transition-state theory on optB88-vdW//r2SCAN+rVV10 gives the reaction [C4H12NSi]* + Ru(dmbd)(CO)3 → [C4H12NSi]Ru(dmbd)(CO)2* + CO (Ru(dmbd)(CO)3 = tricarbonyl(2,3-dimethylbutadiene)ruthenium) at a full inhibitor layer of bis(dimethylamino)dimethylsilane (bound by SiMe2(NMe2)2 + H* → SiC4H12N* + C2H7N; 2.1 per nm²), less one molecule per cell, on amorphous SiO2 film surface with an areal OH density of 4.1/nm² (lateral cell area 1.45 nm², under 10 Pa of gas) (remark: not checked against measurements; a higher saddle may lie on the way; an unconfirmed saddle; one patch of a glass that a learned potential made; the reference layer relaxed to a lower form; the slab has a lower form; with estimated vibrations) an Arrhenius activation energy E_a with the adsorbed state as initial state, T = 250 °C of 1.96 eV, a decadic logarithm of the rate coefficient in s⁻¹ for reaction out of the adsorbed state at 250 °C of -7.8, a log10 of the reverse rate constant in s⁻¹ at 250 °C of 8.0 and a lg of the reactive collision probability at the surface at 250 °C of -18.6.